Calculated properties

hydroxylated α-Al2O3(0001) with bridging OH at 15.3 per nm², recoil ejection of Al from the surface, outward normal impulse on the aluminum atom, bound to the surface via 6 oxygen neighbors and recessed 1.76 Å from the highest atom, 1.37 nm² simulation cell at 0 K; r2SCAN molecular dynamics (remark: not checked against measurements; may be off, as the trajectory didn't conserve energy well; it passes close to another atom); recoil ejection threshold for Al leaving as Al(OH)3: 7.83 eV